DFT results

We ran DFT (r2SCAN) on Cu₆TiVSe₈ (space group P4̄m2) and found that its real part ε1 of the complex permittivity for 633 nm light is 10 and its imaginary dielectric function ε2(633 nm) is 4.9.
When Ba₂Au₄Ge₅ (space group Fmmm) is calculated with DFT (r2SCAN), the real part ε1 of the complex permittivity for 633 nm light is -8.9 and the imaginary dielectric function ε2(633 nm) is 17.
We ran DFT (r2SCAN) on Y₂Pt₅B (space group Cm) and found that its real part ε1 of the complex permittivity for 633 nm light is -0.73 and its imaginary dielectric function ε2(633 nm) is 20.
When Sr₂NiNbO₆ (space group I4/m) is calculated with r2SCAN+U, the real part ε1 of the complex permittivity for 633 nm light is 3.4 and the imaginary dielectric function ε2(633 nm) is 2.0.
When Y₂Zn₂Ga (space group C2/m) is calculated with DFT (r2SCAN), the real part ε1 of the complex permittivity for 633 nm light is -4.3 and the imaginary dielectric function ε2(633 nm) is 15.
We ran DFT (r2SCAN) on InSn5 (space group P-1) and found that its real part ε1 of the complex permittivity for 633 nm light is -41 and its imaginary dielectric function ε2(633 nm) is 35.
We ran DFT (r2SCAN) on LaAgZn₂ (space group Fm3̄m) and found that its real part ε1 of the complex permittivity for 633 nm light is -7.1 and its imaginary dielectric function ε2(633 nm) is 21.
When Mg₂Au₂Ga₃ (space group C2/m) is calculated with DFT (r2SCAN), the real part ε1 of the complex permittivity for 633 nm light is -12 and the imaginary dielectric function ε2(633 nm) is 26.
When Ti₃NbIn₂ (space group P4/mmm) is calculated with DFT (r2SCAN), the real part ε1 of the complex permittivity for 633 nm light is 2.5 and the imaginary dielectric function ε2(633 nm) is 22.
When Sr₂ZnAl (space group Amm2) is calculated with DFT (r2SCAN), the real part ε1 of the complex permittivity for 633 nm light is -4.9 and the imaginary dielectric function ε2(633 nm) is 10.
When MnIrPtAl (space group I4̄m2) is calculated with DFT (r2SCAN), the real part ε1 of the complex permittivity for 633 nm light is 9.6 and the imaginary dielectric function ε2(633 nm) is 32.
We ran DFT (r2SCAN) on Mg₂Ag₆Al (space group P4₂/mnm) and found that its real part ε1 of the complex permittivity for 633 nm light is -17 and its imaginary dielectric function ε2(633 nm) is 11.
We ran DFT (r2SCAN) on MgZr₂TiN (space group P4/mmm) and found that its real part ε1 of the complex permittivity for 633 nm light is 3.2 and its imaginary dielectric function ε2(633 nm) is 18.
When Ta4NbW5 (space group P4/mmm) is calculated with DFT (r2SCAN), the real part ε1 of the complex permittivity for 633 nm light is -3.6 and the imaginary dielectric function ε2(633 nm) is 16.
We ran DFT (r2SCAN) on Ca₃YSn₁₂ (space group P4/mmm) and found that its real part ε1 of the complex permittivity for 633 nm light is -30 and its imaginary dielectric function ε2(633 nm) is 22.
We ran r2SCAN+rVV10 on Ba₂Pd₂SbAs (space group P6̄m2) and found that its real part ε1 of the complex permittivity for 633 nm light is 2.6 and its imaginary dielectric function ε2(633 nm) is 9.4.
When CuAg₂In₂ (space group C2/c) is calculated with DFT (r2SCAN), the real part ε1 of the complex permittivity for 633 nm light is -29 and the imaginary dielectric function ε2(633 nm) is 24.
We ran DFT (r2SCAN) on MgZr₅N₆ (space group C2/m) and found that its real part ε1 of the complex permittivity for 633 nm light is -9.3 and its imaginary dielectric function ε2(633 nm) is 3.5.
When Ca₂GaAl₃ (space group R3̄m) is calculated with DFT (r2SCAN), the real part ε1 of the complex permittivity for 633 nm light is -7.5 and the imaginary dielectric function ε2(633 nm) is 14.
When Cu₂FeO₄ (space group I4₁/amd) is calculated with r2SCAN+U, the real part ε1 of the complex permittivity for 633 nm light is 7.1 and the imaginary dielectric function ε2(633 nm) is 2.0.
When CoPdGa₂ (space group P4/mmm) is calculated with DFT (r2SCAN), the real part ε1 of the complex permittivity for 633 nm light is 2.3 and the imaginary dielectric function ε2(633 nm) is 10.
When Mg₃NiAu₄ (space group P4/mmm) is calculated with DFT (r2SCAN), the real part ε1 of the complex permittivity for 633 nm light is -18 and the imaginary dielectric function ε2(633 nm) is 19.
We ran DFT (r2SCAN) on Rb₃CoAg₂H₉ (space group R3̄m) and found that its real part ε1 of the complex permittivity for 633 nm light is 3.5 and its imaginary dielectric function ε2(633 nm) is 2.1.
We ran DFT (r2SCAN) on Pd₂PtGe₂ (space group Cmc2₁) and found that its real part ε1 of the complex permittivity for 633 nm light is -3.6 and its imaginary dielectric function ε2(633 nm) is 20.
When YMg4Ga2 (space group Cmmm) is calculated with DFT (r2SCAN), the real part ε1 of the complex permittivity for 633 nm light is -7.7 and the imaginary dielectric function ε2(633 nm) is 28.
When La2AgGa4Al3 (space group P-4m2) is calculated with DFT (r2SCAN), the real part ε1 of the complex permittivity for 633 nm light is -1.2 and the imaginary dielectric function ε2(633 nm) is 31.
When LaRh₂Al₉ (space group P6/mmm) is calculated with DFT (r2SCAN), the real part ε1 of the complex permittivity for 633 nm light is -4.7 and the imaginary dielectric function ε2(633 nm) is 39.
We ran DFT (r2SCAN) on Sc₃RhCu₂ (space group P3̄m1) and found that its real part ε1 of the complex permittivity for 633 nm light is -2.8 and its imaginary dielectric function ε2(633 nm) is 7.8.
We ran r2SCAN+U on Ce₂PuO₄Te (space group P4/mmm) and found that its real part ε1 of the complex permittivity for 633 nm light is 7.8 and its imaginary dielectric function ε2(633 nm) is 0.99.
When PdCu3Zn (space group C2/m) is calculated with DFT (r2SCAN), the real part ε1 of the complex permittivity for 633 nm light is -14 and the imaginary dielectric function ε2(633 nm) is 10.
We ran DFT (r2SCAN) on Ni₄CuSb (space group C2/m) and found that its real part ε1 of the complex permittivity for 633 nm light is -5.0 and its imaginary dielectric function ε2(633 nm) is 14.
When Mg5RhPd4 (space group P4/mmm) is calculated with DFT (r2SCAN), the real part ε1 of the complex permittivity for 633 nm light is -9.6 and the imaginary dielectric function ε2(633 nm) is 10.